{"compound": "m-hafnia", "system": "substitutional iron on the hafnium site (Fe_Hf), q = -1, S = 5/2, approximately C1 symmetry", "method": "PBEsol on HSE06 geometries", "total iron spin population [electrons]": 4.05, "total hafnium spin population [electrons]": 0.06, "total oxygen spin population [electrons]": 0.88}
{"compound": "amorphous In-Ga oxide (In:Ga = 1:5)", "system": "In atom (with a share of the trapped electrons; neighbours O at 2.15, 2.15, 2.28 and 2.35 Å; nearest metal In at 2.94 Å; 2.03 Å from the defect) at an O vacancy (charge 0; the missing O was bonded to 2 In and 2 Ga; nearest metals In at 2.0 Å, In at 2.0 Å, Ga at 2.1 Å, Ga at 2.5 Å and Ga at 3.1 Å)", "method": "r²SCAN ΔSCF", "remark": "not checked against measurements; a learned potential made the glass", "XPS chemical shift ΔEb of the In 3d level relative to its mean in the defect-free film [eV]": -0.43}
{"compound": "GaAl7N8", "space_group": "Cm", "system": "substitutional cadmium on the gallium site (Cd_Ga), ordered alloy, under the most favorable growth conditions for the defect, Δμ_Cd = 0 eV and Δμ_Ga = -0.27 eV relative to the elemental phases", "method": "r²SCAN with HSE06 band edges", "remark": "not converged with the cell's size; not checked against measurements", "defect formation energy of the -1 charge state for EF at the valence band edge [eV]": 5.48, "midgap formation energy [eV]": 2.87}
{"compound": "Σ35 (513)[11-2] symmetric tilt grain boundary in CsCl-type IrAl", "method": "RPBE", "remark": "not checked against measurements", "work of separation [J/m^2]": 2.61}
{"compound": "TiSi2", "space_group": "Cmcm", "system": "off-center N on Si's site, the 4c Si site whose nearest neighbor is Si at 2.51 Å", "method": "RPBE + defect scattering theory", "remark": "not checked against measurements; another form has nearly the same energy", "direction-averaged residual resistivity per atomic percent in the dilute limit [μΩ cm per at.%]": 106}
{"compound": "W on the Sc sublattice at the Σ5 (210)[001] symmetric tilt GB of Cu3Au-type Al3Sc", "system": "solute concentration at the boundary of 1 atom/1.12 nm²", "method": "DFT (PBEsol)", "remark": "not checked against measurements", "ΔW_sep per solute atom (Rice-Wang), solute at the most stable site of either fracture surface, negative for embrittlement [eV]": -0.28}
{"compound": "amorphous InGaZnO4", "system": "96 O atoms, sample 6, generated by quenching, no defect introduced", "method": "DFT (r2SCAN)", "remark": "not checked against measurements; a learned potential made the glass", "standard deviation of per-atom O 1s binding-energy shifts in the initial-state approximation [eV]": 0.36, "most negative O 1s core-level binding-energy shift from the average (initial-state approximation) [eV]": -1.06, "maximum initial-state O 1s binding-energy shift relative to the mean over these atoms [eV]": 0.78}
{"compound": "anatase polymorph of TiO2 with 1 O-site vacancy and substitution of 2 Ti by Dy per 16 formula units", "system": "energetically preferred among sampled configurations, mechanically free, P1 structure, axes a ≤ b of the anatase parent cell", "method": "r²SCAN+rVV10", "remark": "not checked against measurements; the anatase cell is probably only metastable", "unit-cell dimension a [Å]": 3.805, "length of lattice vector b [Å]": 3.807, "c-axis length [Å]": 9.918, "V per formula unit [Å^3]": 35.92, "maximum lattice angle deviation from 90° [degrees]": 0.2}
{"compound": "Ta(NMe2)5 adsorbed on Si(100)-(2×1), with one Cl on each dimer atom", "system": "undissociated, 0.85 molecules/nm²", "method": "r²SCAN+rVV10", "remark": "not checked against measurements; the gap nearly closes, so it's sensitive to the cell and method", "Ead (negative values indicate attraction to the surface) [eV]": -0.71}
{"compound": "silicon carbide", "space_group": "F-43m", "system": "Ge on Si's site at the coherent twin boundary on (111), rotation twin, q = 0", "method": "DFT (r2SCAN)", "net atomic charge of Ge from Bader analysis, site nearest the fault plane [e]": 1.54, "d_min(Ge–X) at the site nearest the fault plane, X = any neighboring atom [Å]": 1.957, "net atomic charge of Ge from Bader analysis, far from the fault [e]": 1.54, "shortest interatomic distance to Ge at a site far from the fault [Å]": 1.956, "relaxation volume at a bulk-like site far from the fault plane [Å^3]": 3.0}
{"compound": "SiO(g) + e⁻ → Si⁻(g) + O(g)", "method": "r²SCAN-D4//ωB97X-D3(BJ)", "remark": "not checked against measurements", "thermodynamic threshold (T = 0 K) [eV]": 6.52}
{"compound": "AlN(10-10) surface with each top-layer Al capped by one NH2 and each top-layer N by one H", "system": "band of the Al-N stretch of NH2 bonded to Al (mixed with the rock of NH2 bonded to Al; motion of the slab's own bonds; the higher in wavenumber of 2 such; one mode per cell) at the reacting site before the step N-H* + Hf(NMe2)4 → N-Hf(NMe2)3* + HNMe2, in-plane cell area of 0.9 nm²", "method": "DFT (PBEsol)", "remark": "not checked against measurements", "IR band intensity per simulation cell (electric field along the surface normal) [km/mol]": 0.8}
{"compound": "Ruddlesden-Popper Sr2TiO4 with 2 Ca for Sr in 4 formula units", "system": "lowest arrangement found, stress-free, space group Cmm2, the ideal Ruddlesden-Popper cell's axes a ≤ b", "method": "DFT (LDA)", "remark": "the same calculation in PBEsol on the r2SCAN+rVV10 structure missed its lab check; its symmetry isn't settled", "a-axis high-frequency permittivity ε∞": 5.14, "b-axis optical permittivity": 5.16, "electronic (ion-clamped) permittivity along c": 4.85}
{"compound": "gaseous InClI2", "system": "name: chlorodiiodoindium", "method": "ωB97M-V without VV10//ωB97X-D3(BJ)", "electric dipole moment [D]": 1.14}
{"compound": "RuAl", "space_group": "Pm-3m", "system": "B on Al's site", "method": "r²SCAN + defect scattering theory", "remark": "not checked against measurements", "specific residual resistivity (dilute limit) [μΩ cm per at.%]": 3.98}
{"compound": "the reaction cyclo[C(C(CH)(CH2))CH(O)CHC(C)CHCH]* + O* → cyclo[C(C(C)(CH2))CH(O)CHC(C)CHCH]* + OH* on Ru(0001)", "method": "rev-vdW-DF2", "remark": "not checked against measurements", "reaction energy with each species adsorbed separately [eV]": 0.47}
{"compound": "nickel monosilicide", "space_group": "Pnma", "system": "free-standing 0.67 nm thick (010) film, 4-layer slab at 300 K, current in the [100] direction", "method": "PBEsol on rescaled r²SCAN geometries", "remark": "not checked against measurements", "ballistic conductance per unit width at E − EF = -0.2 eV [G₀/nm]": 5.22, "ballistic conductance per unit width at E − EF = -0.1 eV [G₀/nm]": 5.84, "ballistic conductance per unit width at E − EF = +0.1 eV [G₀/nm]": 5.51, "ballistic conductance per unit width at E − EF = +0.2 eV [G₀/nm]": 4.91}
{"compound": "gas-phase dissociative ionization e⁻ + SnMe3(dmp) → SnMe3⁺ + dmp + 2 e⁻", "system": "dmp: 3-dimethylaminopropyl", "method": "PBE0-D3(BJ)//ωB97X-D3(BJ)", "remark": "not checked against measurements", "thermodynamic threshold (T = 0 K) [eV]": 9.09}
{"compound": "one Au atom adsorbed on 4% biaxially tensile-strained free-standing pristine monolayer 1H-MoS2", "method": "RPBE on r²SCAN+rVV10 geometries", "remark": "the same calculation in r2SCAN+rVV10 missed its lab check", "E_ads at the most favorable site, referenced to the isolated atom, positive for binding [eV]": 0.39, "saddle-point energy for permeation relative to the free atom [eV]": 3.48}
{"compound": "non-crystalline Si3N4 with 4.3 surface NH2 and 4.3 surface NH per square nanometer", "system": "reaction Si(nBu)(OH)3 → C4H11O3Si* + H* (by O-H scission, opening one of the surface's Si-N bonds; Si(nBu)(OH)3 = butyltrihydroxysilane), A = 1.16 nm² per cell", "method": "optB88-vdW//r²SCAN+rVV10", "remark": "not checked against measurements; its edge-sharing tetrahedra may be unusually reactive; one patch of a glass that a learned potential made; the slab has a lower form", "ΔE_rxn (separated reactants → adsorbed products, surface annealed) [eV]": -2.19}
{"compound": "isolated neutral Ca–Os atom pair", "system": "lowest-energy state found, zero impact parameter, as a function of c.m. collision energy", "method": "scalar-relativistic MP2", "remark": "not checked against measurements", "turning-point distance for a collision energy of 300 eV [Å]": 0.844}
{"compound": "amorphous Ga-Zn oxide (Ga:Zn = 1:5)", "system": "Ga atom (neighbours O at 1.82, 1.83 and 1.86 Å; H at 1.62 Å; nearest metal Zn at 3.09 Å; 1.39 Å from the defect) at an O vacancy holding two H (charge +2; as one H on metal and a hydroxyl; the missing O was bonded to 2 Ga and 1 Zn; nearest metals Ga at 1.4 Å, Zn at 1.9 Å, Ga at 2.3 Å, Zn at 3.6 Å and Zn at 3.6 Å)", "method": "DFT (r2SCAN)", "remark": "not checked against measurements; a learned potential made the glass; includes a lasting rearrangement of the glass; without the cell's charged background, about 0.2 eV higher per unit of positive charge; with the core hole its sign may differ", "initial-state Ga 1s core-level binding energy shift relative to the Ga average in the defect-free film [eV]": 0.37, "Ga 1s binding energy shift in the initial-state approximation, relative to the same atom without the defect [eV]": 0.37}
{"compound": "reactant complex of the gas-phase ligand exchange MoH2Cp2 + BCl3 → MoHCp2Cl + BHCl2", "system": "total electron spin 0", "method": "ωB97X-D3(BJ)", "Mo–H separation for the bond that undergoes scission in the reaction [Å]": 1.79, "Mayer bond order for the molybdenum–hydrogen bond that undergoes cleavage in the reaction": 0.45, "B–Cl separation for the bond that undergoes scission in the reaction [Å]": 1.83, "Mayer bond order for the boron–chlorine bond that undergoes cleavage in the reaction": 1.12, "Mo–Cl distance (bond formed in the reaction) [Å]": 3.71, "bond order (Mayer) of the Mo–Cl bond formed on going from reactants to products": 0.03}
{"compound": "1L MoS2 covered by amorphous SiO2", "system": "O atom (bonded to 1 S at 1.57 Å and 1 Si at 1.69 Å with an angle of 148°; 0.0 Å from the defect's centre; 0.3 Å into the amorphous SiO2 from the interface) at an O dangling bond (backed by one Si) (charge +1; 0.3 Å into the amorphous SiO2 from the interface) in a stack", "method": "PBEsol ΔSCF on HSE06+D3(BJ) geometries", "remark": "atoms' shifts narrowly missed their lab check; one small model of the interface; atoms move off their sites", "O 1s binding energy shift with respect to the same atom without the defect [eV]": 1.16, "O 1s binding-energy shift excluding final-state screening, vs. the same atom with no defect [eV]": 2.65, "screening part of the defect-induced O 1s core-level shift (same atom, with vs. without the defect) [eV]": -1.49}